{"compound": "TiSi₂", "space_group": "Cmcm, no. 63", "system": "migration of the iodine interstitial, resting configuration: I on an Si site, Si pushed out, highest-energy saddle for in-plane (010) diffusion, I bonded to 2 Ti and 8 Si, Si atoms shifted from lattice positions", "method": "r2SCAN meta-GGA", "lower I vibrational frequency ħω normal to the jump path in a rigid host lattice [meV]": 15, "higher vibrational energy ħω of I perpendicular to the migration path (host atoms fixed) [meV]": 28}